Computed values

Formula & Space group & Method & Calculated VBM–CBM gap [eV] \\
\hline
In4GaP4As & Cm & HSE06@PBE & 1.20 \\
BaPd2PAs & Cm & LAK & 0.00 \\